First-principles data

When AuMgCa2 (space group P4/mmm, No. 123) is calculated with GGA-PBEsol, the average volume per atom is 26.4 Å^3/atom.

We ran GGA-PBEsol on AlWTaTi (space group P4mm, No. 99) and found that its bulk modulus B is 177 GPa.

When AlMo(110) surface (space group Fd-3m, No. 227) (6.5 Å thick film) is calculated with SevenNet-l3i5 (machine-learned potential), the surface energy per unit area is 1.77 J/m².

We ran GGA-PBEsol on a neutral S-on-Sb antisite (site 3 of 4) in a sheet of Sb4STe5 (20-atom cell) and found that its thickness between the outermost atoms is 7.601 angstrom, its mean outward relaxation of the nearest neighbours around the defect is 0.059 angstrom and its largest displacement of a host atom is 1.032 angstrom.

When Sn2Ge3STe4 (space group Cm) is calculated with sX-LDA, the calculated largest Eg near the Fermi energy is 0.620 eV and the calculated energy gap between occupied and unoccupied states is 0.620 eV.

We ran HSE on S at the Cl position (S_Cl) in a sheet of WO2Cl2 (doped with 25% sulfur) (remark: doubtful) and found that its E_vac − E_CBM is 6.66 eV.

We ran r2SCAN+SOC on Ge10SiC (space group Cm, No. 8) and found that its density of states N(E) averaged over approximately EF ± 0.4 eV is 0.078 states/eV per atom.

We ran PBEsol+D3(BJ) on ordered Ba0.5Sr0.5Te(11-20) surface (space group R3m, No. 160) (7.0 Å thick film) and found that its valence band maximum below the vacuum level is 3.76 eV.

When Co2MgLi9O3 (space group P-3m1, No. 164) is calculated with GGA-PBEsol, the heat of formation is -0.58 eV per atom.

We ran r2SCAN+rVV10 on ordered W2SnTe0.5S3.5Se2 (space group P1, No. 1) (near configuration) and found that its cell parameter a is 9.199 angstrom, its unit-cell parameter b is 9.402 angstrom, its c is 9.624 angstrom and its minimum Te–Te separation is 3.415 angstrom.

We ran HSE on Al at the Ge position (Al_Ge) (site 2 of 3) in SrBaGe3 (space group C2/c, No. 15) (substituted fraction x = 1/18) and found that its substitution energy is -0.33 eV.

We ran HISS on Fe at the Ga position (Fe_Ga) in chalcopyrite GaAgS2 (substituted fraction x = 1/8) and found that its calculated largest Eg near the Fermi energy is 2.293 eV, its calculated energy gap between occupied and unoccupied states is 2.293 eV, its net spin magnetisation per cell is 5 μB and its largest atomic spin magnetic moment is 3.966 μB. When undoped GaAgS2 (I-42d) is measured, the band gap is 2.62 eV (298 K).

When a slab model of the (110) surface of InZnPt (roughly 11 Å in thickness, outermost In sites occupied by Ga) is calculated with HSE (remark: doubtful), the density of states N(E) averaged over approximately EF ± 0.2 eV is 0.389 states/eV per atom.

We ran DFT-LDA on the (001) surface of BaAg2GeS4 (space group I222) (15.9 Å film) and found that its E_vac − E_CBM is 4.36 eV.

When InSbS3 (space group Cm) is calculated with r2SCAN+D3(BJ), the average volume per atom is 23.4 Å^3/atom.

We ran PET-MAD-S 1.6+D3(BJ) (machine-learned potential) on a 2D form of ordered Sn0.5Ge0.5S0.5Se1.5 (space group Cm, No. 8) (1 layer thick) and found that its cleavage energy is 0.32 J/m².

We ran r²SCAN on Ga3Pd2PtMg3 (space group P-62m, No. 189) and found that its heat of formation is -0.64 eV per atom.

When the neutral La self-interstitial (La_i) in IrLaSr (space group P3m1, No. 156) (27-atom cell, μi = μi(pure element)) is calculated with GGA-PBEsol, the E_f is 0.73 eV.

When Zn at the Mg position (Zn_Mg) in GaPt2Mg (space group I4/mmm, No. 139) (substituted fraction x = 1/8) is calculated with mBEEF (remark: doubtful: it includes the strain energy of another functional's geometry), the substitution energy is 0.92 eV.

We ran MACE-MPA-0 (machine-learned potential) on MgPbSSe (space group P2/m) and found that its heat of formation is -0.89 eV per atom.

When SnSi2O6 (space group C222, No. 21) is calculated with MACE-MPA-0 (machine-learned potential), the average volume per atom is 16.5 Å^3/atom.

When Lu2O2Se (space group P-3m1, No. 164) is calculated with TM, the calculated electronic band gap is 1.90 eV.

We ran r²SCAN on Ta3VB4 (space group Cm) and found that its average nearest-neighbor distance around Ta (CN = 7) is 2.397 angstrom and its average nearest-neighbor distance around V (CN = 7) is 2.376 angstrom.

When the (010) surface of Ca5ZnO6 (space group C2/m) (5.0 Å film) is calculated with r2SCAN+D3(BJ), the surface energy per unit area is 1.93 J/m².